Task: estimate the transition-state theory on rev-vdW-DF2//r2SCAN+rVV10 result for the reaction [C8H17S]* + Hf(NMe2)4 → NMe2* + [C8H17S]Hf(NMe2)3 (Hf(NMe2)4 = tetrakis(dimethylamido)hafnium) at a full inhibitor layer of 1-octanethiol (bound by OctSH → C8H17S* + ½ H2; 6.1 per nm²) on clean copper (111) surface (1.48 nm² supercell, gas pressure 10 Pa) (remark: not checked against measurements; a surface atom is drawn up, over an unknown barrier; an inhibitor lifts off the surface, over an unknown barrier; from a constrained structure, not a true saddle; with estimated vibrations).
Answer: log10 k_fwd (k_fwd in s⁻¹, adsorbed reactant) at 250 °C -27.4

Q: What does transition-state theory on rev-vdW-DF2//r2SCAN+rVV10 give for the reaction O-[C3H9Si]* + HfCp(NMe2)3 → O-Hf(C5H5)(NMe2)2* + [C3H9Si]NMe2 (HfCp(NMe2)3 = (cyclopentadienyl)tris(dimethylamido)hafnium) at a full inhibitor layer of (dimethylamino)trimethylsilane (bound by SiMe3(NMe2) + H* → SiC3H9* + C2H7N; 2.5 per nm²), less one molecule per cell, on amorphous HfO2 with 6.7 OH/nm² (1.19 nm² supercell, gas pressure 10 Pa) (remark: not checked against measurements; from a constrained structure, not a true saddle; one patch of a glass that a learned potential made; the true top may be higher; with estimated vibrations)?
A: The log10 k_fwd (k_fwd in s⁻¹, adsorbed reactant) at 250 °C is -9.6.

Q: What does transition-state theory on optB88-vdW//r2SCAN+rVV10 give for the reaction O-H* + SiH2(NEt2)2 → O-SiH(NEt2)2* + H2 (SiH2(NEt2)2 = bis(diethylamino)silane) on SiOCH model surface of methylated a-SiO2 (2.8 Si-CH3/nm², 1.4 OH/nm²) (1.45 nm² supercell, gas pressure 10 Pa) (remark: r2SCAN+rVV10 missed its lab check on sticking probabilities; one patch of a glass that a learned potential made; the slab may have a lower form; with estimated vibrations)?
A: The log10 k_fwd (k_fwd in s⁻¹, adsorbed reactant) at 250 °C is -2.5.

Q: What does transition-state theory on rev-vdW-DF2//r2SCAN+rVV10 give for the reaction Hf(NMe2)4 → Hf(NMe2)3* + NMe2* (Hf(NMe2)4 = tetrakis(dimethylamido)hafnium) at a full inhibitor layer of butylphosphonic acid (bound by BuPO3H2 → PC4H10O3* + H*; 3.8 per nm²) on bare TiSi2(001) in the C54 phase (1.57 nm² supercell, gas pressure 10 Pa) (remark: not checked against measurements; from a constrained structure, not a true saddle; the slab has a lower form; the top may be a constrained point on the way into the layer; with estimated vibrations)?
A: The log10 k_fwd (k_fwd in s⁻¹, adsorbed reactant) at 250 °C is -13.7.

Q: What does transition-state theory on rev-vdW-DF2//r2SCAN+rVV10 give for the reaction Hf(NEtMe)4 → C12H31HfN4* + H* (by C-H scission; Hf(NEtMe)4 = tetrakis(ethylmethylamido)hafnium) at a full inhibitor layer of butylphosphonic acid (bound by BuPO3H2 → PC4H10O3* + ½ H2; 5.4 per nm²), less one molecule per cell, on clean tungsten (110) surface (1.48 nm² supercell, gas pressure 10 Pa) (remark: not checked against measurements; a higher saddle may lie on the way; an unconfirmed saddle; the reference layer relaxed to a lower form; with estimated vibrations)?
A: The log10 k_fwd (k_fwd in s⁻¹, adsorbed reactant) at 250 °C is -16.8.

Q: What does transition-state theory on HSE06-D3(BJ)//r2SCAN+rVV10 give for the reaction N-H* + HfCp2Cl2 → N-Hf(C5H5)2Cl* + HCl (HfCp2Cl2 = dichlorobis(cyclopentadienyl)hafnium) at a full inhibitor layer of acetylacetone (enol) (bound by Hacac + NH2* → C5H7O2* + NH3; 3.4 per nm²) on non-crystalline Si3N4 with 4.3 surface NH2 and 4.3 surface NH per square nanometer (1.16 nm² supercell, gas pressure 10 Pa) (remark: not checked against measurements; from a constrained structure, not a true saddle; its edge-sharing tetrahedra may be unusually reactive; one patch of a glass that a learned potential made; the slab has a lower form; with estimated vibrations)?
A: The log10 k_fwd (k_fwd in s⁻¹, adsorbed reactant) at 250 °C is -76.1.

Task: estimate the transition-state theory on optB88-vdW//r2SCAN+rVV10 result for the reaction [C5H7O2]* + MoOCl4 → Cl* + [C5H7O2]MoOCl3* at a full inhibitor layer of acetylacetone (enol) (bound by Hacac + OH* → C5H7O2* + H2O; 3.6 per nm²) on amorphous Al2O3 with 7.2 OH/nm² (1.11 nm² supercell, gas pressure 10 Pa) (remark: not checked against measurements; a higher saddle may lie on the way; an unconfirmed saddle; one patch of a glass that a learned potential made; the adsorbed precursor is ionized, so this holds only at about one per cell; the slab has a lower form; with estimated vibrations).
Answer: log10 k_fwd (k_fwd in s⁻¹, adsorbed reactant) at 400 °C -11.1

Q: What does transition-state theory on rev-vdW-DF2//r2SCAN+rVV10 give for the reaction SiH3Me → SiH2Me* + H* (opening one of the surface's Si-Si bonds; SiH3Me = methylsilane) on Si(100)-(2×1), with one Cl on each dimer atom (1.18 nm² cell, gas at 10 Pa) (remark: this method missed its lab check on sticking probabilities; a higher saddle may lie on the way; with estimated vibrations)?
A: The log10 k_fwd (k_fwd in s⁻¹, adsorbed reactant) at 250 °C is -8.7.

Q: What does transition-state theory on optB88-vdW//r2SCAN+rVV10 give for the reaction Hf(NMe2)4 → Hf(NMe2)4* (between the inhibitors; Hf(NMe2)4 = tetrakis(dimethylamido)hafnium) at a full inhibitor layer of 1,2,4-triazole (bound by triazole → C2H3N3*; 3.8 per nm²), less one molecule per cell, on clean ruthenium (0001) surface (1.57 nm² supercell, gas pressure 10 Pa) (remark: not checked against measurements; from a constrained structure, not a true saddle; the inhibitors move aside, over an unknown barrier; the top may be a constrained point on the way into the layer; with estimated vibrations)?
A: The log10 k_fwd (k_fwd in s⁻¹, adsorbed reactant) at 250 °C is 8.5.

Q: What does transition-state theory on optB88-vdW//r2SCAN+rVV10 give for the reaction MoCl5 → MoCl4* + Cl* at a full inhibitor layer of 1-octanethiol (bound by OctSH → C8H17S* + ½ H2; 5.9 per nm²) on clean molybdenum (110) surface (1.54 nm² supercell, gas pressure 10 Pa) (remark: not checked against measurements; from a constrained structure, not a true saddle; the adsorbed precursor is ionized, so this holds only at about one per cell; the top may be a constrained point on the way into the layer; with estimated vibrations)?
A: The log10 k_fwd (k_fwd in s⁻¹, adsorbed reactant) at 400 °C is -17.0.

Task: estimate the transition-state theory on HSE06-D3(BJ)//r2SCAN+rVV10 result for the reaction O-[C3H9Si]* + Ti(NMe2)4 → O-Ti(NMe2)3* + [C3H9Si]NMe2 (Ti(NMe2)4 = tetrakis(dimethylamido)titanium) at a full inhibitor layer of (dimethylamino)trimethylsilane (bound by SiMe3(NMe2) + H* → SiC3H9* + C2H7N; 3.4 per nm²), less one molecule per cell, on amorphous TiO2 with 4.1 OH per nm² (1.46 nm² cell, gas at 10 Pa) (remark: not checked against measurements; one patch of a glass that a learned potential made; with estimated vibrations).
Answer: log10 k_fwd (k_fwd in s⁻¹, adsorbed reactant) at 250 °C -11.8

Task: estimate the transition-state theory on rev-vdW-DF2//r2SCAN+rVV10 result for the reaction MoO2Cl2 → MoO2Cl* + Cl* at a full inhibitor layer of 1,2,4-triazole (bound by triazole → C2H2N3* + ½ H2; 5.6 per nm²), less one molecule per cell, on bare TiN(100) surface (1.78 nm² supercell, gas pressure 10 Pa) (remark: not checked against measurements; its electronic state is in doubt; with estimated vibrations).
Answer: log10 k_fwd (k_fwd in s⁻¹, adsorbed reactant) at 400 °C 10.0

Task: estimate the transition-state theory on HSE06-D3(BJ)//r2SCAN+rVV10 result for the reaction MoO2Br2 → MoO2Br* + Br* on amorphous Ta2O5 with 4.7 OH/nm² (1.27 nm² supercell, gas pressure 10 Pa) (remark: r2SCAN+rVV10 missed its lab check on sticking probabilities; a higher saddle may lie on the way; includes a surface proton's move; one patch of a glass that a learned potential made; other bonds change too; the saddle may be that of another motion; the slab has a lower form; with estimated vibrations).
Answer: log10 k_fwd (k_fwd in s⁻¹, adsorbed reactant) at 250 °C 11.6

Task: estimate the transition-state theory on optB88-vdW//r2SCAN+rVV10 result for the reaction N-H* + Ge2H6 → N-GeH2(GeH3)* + H2 on amorphous Si2N2O (1.7 NH2/nm², 3.4 OH/nm², 3.4 NH/nm²) (1.18 nm² supercell, gas pressure 10 Pa) (remark: r2SCAN+rVV10 missed its lab check on sticking probabilities; its edge-sharing tetrahedra may be unusually reactive; one patch of a glass that a learned potential made; the slab has a lower form; with estimated vibrations).
Answer: log10 k_fwd (k_fwd in s⁻¹, adsorbed reactant) at 250 °C -5.4

Task: estimate the transition-state theory on rev-vdW-DF2//r2SCAN+rVV10 result for the reaction RuO3(OH)* + H2 → RuHO3* + H2O on hydroxylated monoclinic ZrO2(-111), with 4.5 bridging OH per nm², carrying the product of O-H* + RuO4 → O-RuO3(OH)* (1.33 nm² cell, gas at 10 Pa) (remark: not checked against measurements; with estimated vibrations).
Answer: log10 k_fwd (k_fwd in s⁻¹, adsorbed reactant) at 250 °C 1.4

Q: What does transition-state theory on rev-vdW-DF2//r2SCAN+rVV10 give for the reaction Hf(NEtMe)4 → Hf(NEtMe)3* + NEtMe* (with further changes of bonds; Hf(NEtMe)4 = tetrakis(ethylmethylamido)hafnium) on Cu2O(100) with a bridging OH density of 5.6 nm⁻², as a model of the native oxide on Cu (1.43 nm² supercell, gas pressure 10 Pa) (remark: this method missed its lab check on sticking probabilities; a higher saddle may lie on the way; an unconfirmed saddle; from a constrained structure, not a true saddle; with estimated vibrations)?
A: The log10 k_fwd (k_fwd in s⁻¹, adsorbed reactant) at 250 °C is 7.5.